DFT results

r²SCAN+rVV10//PBE0-D3(BJ) predicts that the gas-phase reaction SiI3OCH3 → SiI2OCH3 + I has an enthalpy change for the reaction at 298 K of 278.0 kJ mol⁻¹.
harmonic transition-state theory on optB88-vdW//rev-vdW-DF2 predicts that the surface step TiBr4* + Al* ⟶ TiBr3* + AlBr* on Al3Ti(110) terminated by Al (remark: the same calculation in rev-vdW-DF2 missed its lab check on barriers; the program warned about an electronic state) has a log10 of the forward rate constant in s⁻¹ at 200 °C, per site at unit coverages of 7.5, a log10 of the forward rate constant in s⁻¹ at 300 °C, per site at unit coverages of 8.5, a log10 of the forward rate constant in s⁻¹ at 400 °C, per site at unit coverages of 9.2 and a log10 kb (s⁻¹ per site, unit coverages) at 300 °C of 7.3.
ωB97M-V//PBE0-D3(BJ) predicts that the gas-phase reaction CHCOH → CHCO + H has an enthalpy change for the reaction at 298 K of 293.7 kJ mol⁻¹.
r2SCAN meta-GGA predicts that an O atom (bonded to 4 Zn; 2.80 Å from the defect) at interstitial H (charge -1; as H on metal; nearest metals Zn at 1.6 Å, Zn at 1.8 Å, Zn at 1.9 Å, Zn at 3.3 Å and Zn at 3.4 Å) in amorphous Ga-Zn oxide (Ga:Zn = 1:5) (remark: such values missed their lab check; a learned potential made the glass; usually not the lowest form at this charge) has a C_Q(¹⁷O) of 4.15 MHz and an electric-field-gradient (EFG) asymmetry η of 0.48.
r²SCAN+rVV10//rev-vdW-DF2 gives the reaction Ru(PhEt)(chd)* → Ru(cyclo[C(CHCH3)CHCHCHCHCH])(chd)* + H* on Ru(0001) precovered with 1.3 PhEt per nm² (1.59 nm² cell, PhEt: ethylbenzene, chd: 1,3-cyclohexadiene) (remark: the same calculation in rev-vdW-DF2 missed its lab check on clean surfaces' barriers; any barrier to entering the layer is left out) a saddle-point energy with respect to the gaseous reactant of -1.28 eV.
DFT (PBEsol) predicts that W segregated at the Σ5 (310)[001] symmetric tilt grain boundary in fcc Rh (area per solute atom of 0.91 nm²) (remark: the same calculation in r2SCAN missed its lab check) has a ΔE_seg for the most stable segregation site, bulk Rh substitutional reference (negative = attractive) of -0.22 eV.
r²SCAN-D4/SMD//B3LYP-D4 with no outer waters predicts that the aqueous equilibrium [MoO3(OH)]⁻ + C9H7NO ⇌ [MoO3(C9H6NO)(H2O)]⁻ (ligand, in any protonation state: 8-hydroxyquinolinate) (remark: not checked against measurements, and ωB97M-V/SMD's mean absolute error on binding constants is 8.1 log units) has a base-10 logarithm of the equilibrium constant at 25 °C of 0.1.
r2SCAN meta-GGA predicts that an O atom (bonded to 3 Ga; 2.89 Å from the defect) at an O vacancy holding one H (charge +1; as H on metal; the missing O was bonded to 3 Ga; nearest metals Ga at 1.7 Å, Ga at 2.5 Å, Ga at 2.6 Å, Ga at 3.6 Å and Ga at 3.6 Å) in a-Ga2O3 (remark: such values missed their lab check; a learned potential made the glass; includes a lasting rearrangement of the glass) has a C_Q(¹⁷O) of 6.13 MHz and an electric-field-gradient (EFG) asymmetry η of 0.06.
rev-vdW-DF2 gives the reaction Mo(Cp)* + O* → Mo* + cyclo[CH(O)CHCHCHCH]* on Mo(321) (remark: this method missed its lab check; only an estimate, as no saddle converged) an activation energy Ea (reference: reactants adsorbed separately) of 2.42 eV.
DFT (PBEsol) gives Fe(Co) in alpha-Co a site-projected magnetic moment at the solute, μ_solute of 2.4 μ_B and a ΔM_tot (defective minus pristine cell) of 0.7 μ_B.
PBE0-D3(BJ) predicts that the gas-phase reaction Mo(NMe2)6 → Mo(NMe2)5 + NMe2 has an interatomic distance from molybdenum to the nitrogen atom of the leaving ligand in the reactant of 2.021 Å, a Σ(Wiberg-Mayer bond orders) to the leaving ligand of 0.85, a reciprocal of the compliance constant of the bond that breaks of 261 N/m, a net Bader charge on the leaving group in the reactant of -0.41 e and an electronic dissociation energy with fragments kept at their geometries in the reactant of 242 kJ mol⁻¹.
DD-r²SCAN predicts that Tc on Ga's site in wurtzite GaN in P63mc (net spin 1 μB at charge +1 and 0 μB at charge 0) has a configuration coordinate displacement ΔQ for the +1/0 transition of 1.04 amu^½ Å and a maximum atomic displacement between charge states +1 and 0 of 0.07 Å.
harmonic transition-state theory on RPBE//rev-vdW-DF2 gives the reaction Si2H6* + Cl* → SiH3SiH2* + HCl* on Ru/Si-terminated CsCl-type RuSi(110) (remark: an adsorbate has partly split) a log10 of the forward rate constant in s⁻¹ at 200 °C, per site at unit coverages of 5.7, a log10 of the forward rate constant in s⁻¹ at 300 °C, per site at unit coverages of 6.9 and a log10 of the forward rate constant in s⁻¹ at 400 °C, per site at unit coverages of 7.8.
PBEsol ΔSCF on r²SCAN+rVV10 geometries gives a surface O atom (bonded to H and 2 Hf; donating an H bond to F; 0.1 Å above the adsorbate-free surface's top heavy atom) beside reacted HF (split into F (on Hf) and H (on O)) on bare monoclinic HfO2(001) (coverage 0.95 per nm²) (remark: its lab check passed, but had no case like this; the surface is metastable, as it has a lower form; other products may be lower) an EB(O 1s) (adsorbate-free surface E_vac = 0, calibrated to one experimental line) of 537.53 eV and an O 1s binding energy shift relative to the substrate peak of 1.34 eV.
HSE06 on r²SCAN+rVV10 geometries predicts that rutile-phase TiO2 ((001)-oriented film, 25% of the strain needed to match SnO2, I212121 symmetry) (remark: not checked against measurements; its symmetry isn't settled) has a calculated band-gap energy of 3.4 eV.
rev-vdW-DF2 predicts that surface-bound SiN(CH3)2 on silicon-terminated NiSi2(111) has a sum of net atomic Bader charges over the adsorbate of -0.24 e, a work function change upon adsorption at one adsorbate per 1.15 nm² of -0.71 eV and a highest unscaled harmonic adsorbate frequency ω_max of 3019 cm-1.